Computed values

When B2C8HgN8 [P-3m1] (biaxial ε_∥ = +1.5%, (0001) plane) is calculated with HSE06+D3, the theoretical bandgap energy is 6.53 eV.